DFT results

Compound & System & Theory & Force pulling the H back (at 1.94 fs) [eV/Å] & Force pulling the H back (at 4.11 fs) [eV/Å] & Force pulling the H back (at 6.85 fs) [eV/Å] & Force pulling the H back (at 11.13 fs) [eV/Å] & Force pulling the H back (at 17.61 fs) [eV/Å] & Force pulling the H back (at 29.04 fs) [eV/Å] \\
\hline
hydrogen-terminated silicon (111) surface (one H per topmost atom) after uptake of 5.2 HCl per square nanometer & recoil ejection of H from the surface, outward normal impulse on the hydrogen atom, bound to 1 surface silicon atom and recessed 2.27 Å from the highest atom, recoil energy 4.203 eV, one trajectory in a 1.15 nm² cell at 0 K & r2SCAN molecular dynamics & 1.92 & 2.66 & 2.46 & 0.93 & 0.34 & -0.09 \\